Calculated properties

clean Cu(110), reaction Hf(NMe2)4 → Hf(NMe2)3* + NMe2* (Hf(NMe2)4 = tetrakis(dimethylamido)hafnium) at a full inhibitor layer of butanethiol (bound by BuSH → C4H9S* + ½ H2; 5.6 per nm²), less one molecule per cell,, 1.08 nm² surface unit cell, gas-phase pressure of 10 Pa by transition-state theory on optB88-vdW//r2SCAN+rVV10 (remark: not checked against measurements; a surface atom is drawn up, over an unknown barrier; from a constrained structure, not a true saddle; the final products' energy is unknown; the inhibitors move aside, over an unknown barrier; with estimated vibrations) → log10 of the net rate per site in s⁻¹, ignoring competing reactions (150 °C) -37.8, log10 of the net rate per site in s⁻¹, ignoring competing reactions (250 °C) -31.6, log10 of the net rate per site in s⁻¹, ignoring competing reactions (350 °C) -27.4
gas-phase reaction InH2Et → InHEt + H by a collision-limit estimate on r2SCAN-D4//PBE0-D3(BJ) (remark: not checked against measurements) → log10 of an upper bound on the high-pressure rate constant in s⁻¹ (200 °C) -14.9, log10 of an upper bound on the high-pressure rate constant in s⁻¹ (300 °C) -9.4, log10 of an upper bound on the high-pressure rate constant in s⁻¹ (400 °C) -5.5
AlN(10-10) with one NH2 on each surface Al atom and one H on each surface N atom, Mo atom (in ClMoO2; bonded to 2 O and Cl, and to 2 N of the surface) of the adsorbed product of the step N-H* + MoO2Cl2 → N-MoO2Cl* + HCl, adsorption density 1.08 nm⁻² by r2SCAN on r2SCAN+rVV10 geometries (remark: the product may have lower forms; less sure, as electrons probably drifted into a level that the hole pulls down) → Bader charge of Mo (with the core hole, counting its charge) 2.17 e, adsorbate's gain of Bader electrons with the core hole (which overstates the charge transfer) 0.62
the gas-phase dissociative ionization e⁻ + AsH2(OSiMe3) → AsH2⁺ + OSiMe3 + 2 e⁻ by CCSD(T)//ωB97X-D3(BJ) (remark: not checked against measurements) → thermochemical threshold energy at 0 K 12.85 eV
aqueous conversion of [Zr(C4H3O6)(OH)(H2O)4] (dodecahedral, singlet, ligand bound by 1 alcohol O and 2 carboxyl O, protonated at alcohol O) to [Zr(C4H4O6)(OH)2(H2O)2] (octahedral, singlet, ligand bound by 2 carboxyl O, protonated at alcohol O ×2), balanced by liquid water; ligand, in any protonation state: L-tartrate by ωB97M-V/SMD//B3LYP-D4 with 12 explicit outer waters and a learned potential's vibrations (remark: not checked against measurements; unsure by about 10 kJ/mol) → standard Gibbs energy change at 25 °C 40.0 kJ/mol
a-Al2O3 (7.2 OH/nm²), surface Al atom (bonded to 5 O, and to N of the adsorbate; 1.9 Å below the adsorbate-free surface's top heavy atom) beside intact adsorbed pyridine, adsorption density 0.90 nm⁻² by HSE06 ΔSCF on r2SCAN+rVV10 geometries (remark: one small patch, and a learned potential made the glass; the surface is metastable, as it has a lower form) → core-level Al 2p3/2 binding-energy shift (relative to the substrate's own line) 0.49 eV
an isolated pair of neutral Au and Tl atoms, lowest electronic state found, the interaction energy over the bare nuclei's repulsion by scalar-relativistic r2SCAN (remark: not checked against measurements; lacks spin-orbit coupling, which matters here) → screening function (2 Å apart) 3.85e-05, screening function (2.2 Å apart) -3.71e-05, screening function (2.4 Å apart) -7.29e-05
wz-ZnO with a cation-site Sr concentration of 25%, zero external stress, random alloy modelled by one Zn36Sr12O48 SQS by DFT (PBEsol) (remark: not checked against measurements) → electromechanical coupling kt² 12.0 %
180° DW on (10-10) in wurtzite-type GaN, IDB* zigzag inversion domain boundary, -3% biaxial strain perpendicular to the c axis by HSE06 on r2SCAN+rVV10 geometries (remark: not checked against measurements) → wall energy 365.1 mJ/m², barrier for the whole wall to move one step 713.7 mJ/m²
reaction Rh(cod)(Cp)* + O* → Rh(cyclo[CCHCHCHCH])(cod)* + OH* on Rh(111) precovered with 5.1 O per nm², 1.57 nm² cell, cod: 1,5-cyclooctadiene by harmonic transition-state theory on r2SCAN+rVV10//rev-vdW-DF2 (remark: the same calculation in rev-vdW-DF2 missed its lab check on clean surfaces' barriers; the barrier may be too high, as the path starts above the reactants' lowest state; a lower path, on which other bonds change too, may exist; the slab's lower magnetic state isn't used; may be too fast, as any rise to the separated fragments isn't counted) → log10 of the forward rate constant in s⁻¹ (200 °C, per site at unit coverages) -2.3, log10 of the forward rate constant in s⁻¹ (300 °C, per site at unit coverages) 0.4, log10 of the forward rate constant in s⁻¹ (400 °C, per site at unit coverages) 2.2
a free-standing (111) film of 5 cation layers cut from polar orthorhombic (Pca21) Hf0.5Zr0.5O2, polar axis c, Hf and Zr in alternate planes, with 1 × (NH2⁻ added on the positive face and H⁺ added on the negative face) per 45 Å² cell by r2SCAN on r2SCAN+rVV10 geometries (remark: not checked against measurements) → surface energy (mean of both faces, relative to the crystal and free NH3 at 0 K) 1.10 J/m², energy relative to the bulk monoclinic (P21/c) phase and free NH3 at 0 K 365.7 meV per cation, energy of the crystal that it was cut from relative to the bulk monoclinic (P21/c) phase 54.6 meV per cation, energy change from the bare film (per pair of charges put on the faces, taking up NH3, negative if favorable) -1.788 eV
dissociation of adsorbed Al(CH3)3F into adsorbed Al(CH3)3 and F on Ru(0001) by harmonic transition-state theory on RPBE//rev-vdW-DF2 (remark: a bond is so stretched that an adsorbate may be little more than its pieces; a pose with a barely broken bond is lower; only an estimate, as no saddle converged) → log10 of the forward rate constant in s⁻¹ (200 °C) -2.0, log10 of the forward rate constant in s⁻¹ (300 °C) 0.8, log10 of the forward rate constant in s⁻¹ (400 °C) 2.8
aluminum (100) surface, bare before adsorption, with 12.6 × 10¹⁴ Cl atoms/cm² adsorbed, 1.27 nm² supercell by r2SCAN+rVV10 (remark: a rebuilt layer, which a real surface needn't reach; from a provisional projection) → mean ICOHP of the intact back bonds to Al before the modification (lifted surface Al bonded to 4 Cl of the added atoms) -2.57 eV, mean ICOHP of the intact back bonds to Al after the modification (lifted surface Al bonded to 4 Cl of the added atoms) -0.30 eV
oxygen vacancy (V_O) close to the interface between amorphous ZrO2 and amorphous SiO2, 0.3 Å into the amorphous ZrO2 from interface 1, total charge 0, reaction: the O vacancy + H2 → 2 H on its cations by HISS (remark: one path at one site in one model; the H2 is bound to the site; the reactants have a lower arrangement; not checked against measurements) → forward barrier 0.19 eV, reaction energy (final less initial state) -1.30 eV
Li2PdH2 (space group I4/mmm), r2SCAN structure by DFT (PBEsol) → ballistic conductance per area (across the (001) plane) 0.0691 ×10¹⁵ S/m², ballistic conductance per area (across the (100) plane) 0.273 ×10¹⁵ S/m², ballistic conductance per area (across the (110) plane) 0.274 ×10¹⁵ S/m², ballistic conductance per area (across the (101) plane) 0.262 ×10¹⁵ S/m², ballistic conductance per area (across the (111) plane) 0.269 ×10¹⁵ S/m²
Nb3B4 (space group Immm, orthorhombic), crystal structure from r²SCAN, cell edges a, b, c in order of increasing length by r2SCAN + spin-orbit coupling + Boltzmann transport with a constant mean free path (remark: not checked against measurements) → transverse orbital magnetoresistance Δρ/ρ (averaged over three axes, with field times mean free path at 100 T nm) 1.6 %, transverse orbital magnetoresistance Δρ/ρ (averaged over three axes, with field times mean free path at 1000 T nm) 39 %, longitudinal orbital magnetoresistance Δρ/ρ (averaged over three axes, with field times mean free path at 100 T nm) 0.94 %, longitudinal orbital magnetoresistance Δρ/ρ (averaged over three axes, with field times mean free path at 1000 T nm) 19 %
Si nitride Si-N bond cleavage by NH2O⁻ (Si(OH)3-NHSiH3 cluster, aqueous phase), explicit solvation by 3 further H2O, 1 mol dm⁻³ etchant, by an associative mechanism by r2SCAN-D4/SMD//B3LYP-D4 (remark: this method missed its lab check) → Gibbs energy of the reactant complex relative to the separated reactants (25 °C) -22.5 kJ/mol, Gibbs energy of the first transition state relative to the separated reactants (Si-O forms, 25 °C) 16.5 kJ/mol, Gibbs energy of the first intermediate relative to the separated reactants (adduct, 25 °C) -4.2 kJ/mol, Gibbs energy of the second transition state relative to the separated reactants (H transfer, 25 °C) 27.7 kJ/mol, Gibbs energy of the second intermediate relative to the separated reactants (adduct, 25 °C) 26.3 kJ/mol, Gibbs energy of the product complex relative to the separated reactants (25 °C) -37.4 kJ/mol
oxygen vacancy (V_O) close to the interface between amorphous Al2O3 and amorphous InGaZn4O7, a-Al2O3 side, 0.2 Å from interface 1, local coordination 1 Al + 1 Ga + 2 Zn by hybrid DFT (HSE06) (remark: one site in one model; one charge is only metastable; a nearby site is lower; a lower state of another sort isn't counted; not converged with the cell's size; a lower structure may be missing; this method missed its lab check) → transition level above valence band of amorphous Al2O3 (+2/0) 2.42 eV, transition level below conduction band of amorphous Al2O3 (+2/0) 3.02 eV
a free-standing (100) film of 7 cation layers cut from cubic (fluorite, Fm-3m) CeO2, bare by r2SCAN+rVV10 (remark: not checked against measurements) → mean cation Bader charge in cation layer 1 (counted from the surface, mean of both faces) 2.32 e, mean cation Bader charge in cation layer 2 (counted from the surface, mean of both faces) 2.38 e, mean cation Bader charge in cation layer 3 (counted from the surface, mean of both faces) 2.38 e, mean cation Bader charge in cation layer 4 (counted from the surface, mean of both faces) 2.38 e
amorphous InGaZnO4 with 6.9 OH per nm², surface O atom (bonded to H and Ga, and to Si of the adsorbate; 0.2 Å above the adsorbate-free surface's top heavy atom) beside intact adsorbed SiH2I2, coverage 0.86 per nm² by PBEsol ΔSCF on r2SCAN+rVV10 geometries (remark: its lab check passed, but had no case like this; one small patch, and a learned potential made the glass; the surface is metastable, as it has a lower form; at best metastable, as a reacted form is lower) → core-level O 1s binding energy (from the vacuum level of the adsorbate-free surface, calibrated to one measured line) 538.36 eV, core-level O 1s binding-energy shift (relative to the substrate's own line) 3.72 eV
gas-phase dissociative electron attachment e⁻ + GaMe(NMe3) → Ga(NMe3) + CH3⁻ by ωB97M-V//ωB97X-D3(BJ) (remark: not checked against measurements) → thermochemical threshold energy at 0 K 2.63 eV
the gas-phase reaction Mo(CH2CHCH2)Cp(CO)2 → Mo(CH2CHCH2)(CO)2 + Cp by r2SCAN+rVV10//PBE0-D3(BJ) (remark: not checked against measurements; a ground state's spin is unsure) → reaction enthalpy at 298 K 458.6 kJ/mol
the reaction CHNC* → CH* + CN* on Ir(111) by r2SCAN+rVV10//rev-vdW-DF2 (remark: not checked against measurements) → reaction energy (each species adsorbed separately) -0.79 eV
gaseous Si(O)HMe⁻, doublet, anion of: hydrido(methyl)oxosilicon by ωB97X-D3(BJ) → Hirshfeld spin population on the lone H on the central Si 0.07, Hirshfeld spin population on the methyl ligand 0.11